Computed values

bismuthinite (Bi2S3) [Pnma] by r2SCAN+rVV10 -> m_h* (DOS) 2.8 m_e, effective valence band density of states (300 K) 1.2e+20 per cm³, splitting of the top two valence bands 0.00 eV
Fr2GeCl4 [I4/mmm] by r2SCAN with spin–orbit coupling -> r2SCAN band gap with spin-orbit coupling 1.67 eV